Simulation summary

Calculations on TlBa4InTa2O12 in P4/m, #83 with DFT-HSE06 yield a calculated electronic band gap of 3.90 eV.
Calculations on scandium titanium boride (ScTi8B18) in P6/mmm, #191 with DFT-r2SCAN yield a magnetic moment of 0.00 μB/atom.
Calculations on BaPdPtTlIn in P4/nmm with DFT-r2SCAN yield a theoretical density of 9.93 g/cm³, an E_coh of 3.88 eV atom⁻¹ and a density of states at the Fermi level of 0.54 per eV per atom.
With DFT-r2SCAN, we obtain for YAM (yttrium aluminum monoclinic) a self-trapped hole level depth of 2.46 eV and an energy gain upon hole self-trapping of 0.98 eV.
With r2SCAN+D4, we obtain for Zr2N2Te in P2_1/m, #11 a magnetic moment of 0.00 μB/atom.
Calculations on Ta2NbSb5O16 in P-1, #2 with DFT-r2SCAN yield a formation energy of -2.16 eV atom⁻¹.
With DFT-r2SCAN, we obtain for yttrium hafnium tantalum germanide (Y2HfTa2Ge4) in P2_1/c, #14 a compression modulus of 134 GPa.
With r2SCAN+rVV10, we obtain for La3GeTe2 in Fddd, #70 a magnetic moment of 0.00 μB/atom.
Calculations on bismuth nickel oxide (Bi2NiO4) in P4/ncc, #130 with DFT-r2SCAN yield a G-modulus of 35 GPa and a Young's modulus E of 90 GPa.
Calculations on the (101) surface plane of tantalum niobium cobalt silicide (Ta2NbCo3Si3) in Imm2, #44 (without spin polarization) with DFT-r2SCAN (remark: may be polar) yield a surface energy σ of 2.69 J/m2.
With DFT-r2SCAN, we obtain for the (105) surface plane of cobalt platinum nitride (Co2Pt2N) in I4/mmm, #139 a WF of 5.47 eV.
Calculations on Ba4AsTe2Br in Cmmm, #65 with DFT-HSE06 yield a calculated minimum vertical gap between the valence and conduction bands of 1.76 eV and a calculated band gap with SOC of 1.73 eV.